DFT results

According to r2SCAN+rVV10, 1T-TiSeS (P3m1) has a resistivity × MFP, worst axis of 520 ×10⁻¹⁶ Ω m².